First-principles data

Within DFT-r2SCAN, an excess fluorine atom in a-Ru80P20 (single cell, lowest-energy site, Ru neighbors at 2.06, 2.11, 2.51 and 2.61 Å) (remark: a learned potential made the glass) is found to have a fluorine vibrational wavenumber in the fixed host (lowest of three modes) of 152 cm^-1, an intermediate of the three vibrational eigenfrequencies of the F atom in a static host of 268 cm^-1 and a highest of the three normal-mode frequencies of fluorine in a rigid host of 432 cm^-1.